{"formula": "am-InGaZnO4", "case": "In atom (neighbours O at 2.16, 2.18, 2.23 and 2.24 Å; H at 1.85 Å; nearest metal Ga at 3.16 Å; 1.85 Å from the defect) at interstitial H (charge -1; as H on metal; nearest metals In at 1.8 Å, In at 1.9 Å, Ga at 3.1 Å, Ga at 3.2 Å and Zn at 3.4 Å)", "xc": "LAK on r2SCAN geometries", "remark": "such values missed their lab check, which had only other elements; a learned potential made the glass; usually not the lowest form at this charge; includes a lasting rearrangement of the glass", "¹¹⁵In NQCC (C_Q) [MHz]": -158, "quadrupole asymmetry parameter η": 0.26}